Calculated properties

We ran r2SCAN meta-GGA on monoclinic K2Cu2ThS4 (C2/m, No. 12) and found that its single-crystal elastic constant C46 is 0.3 GPa.
We ran r2SCAN meta-GGA on tetragonal Sc2NbCo5B2 (P4/mbm, No. 127) and found that its average partial charge on scandium by Bader partitioning is 1.56 e, its average partial charge on niobium by Bader partitioning is 0.92 e, its average partial charge on cobalt by Bader partitioning is -0.58 e and its average partial charge on boron by Bader partitioning is -0.59 e.